{"compound": "LiIn(CO₃)₂", "space_group": "R-3, No. 148", "method": "DFT-r2SCAN", "binding energy of a hydrogen-like donor [meV]": 397.62, "orbital radius of a hydrogen-like donor [Å]": 2.4, "static permittivity that screens a point charge": 8.3}
{"compound": "BiCdO₂Cl", "space_group": "P2₁/m, No. 11", "method": "r2SCAN+rVV10", "binding energy of a hydrogen-like donor [meV]": 70.05, "orbital radius of a hydrogen-like donor [Å]": 7.6, "static permittivity that screens a point charge": 14.0}